DFT results

According to DD-RSH-CAM, Au on Zn's site in zinc-blende ZnS (F-43m) (remark: this method missed its lab check) has a highest stable charge of 1 e and a lowest stable charge of -1 e.